r2SCAN+rVV10 with HSE06 band edges gives a PtSeS/WTeSe van der Waals heterostructure a CBM of PtSeS relative to WTeSe of -0.620 eV.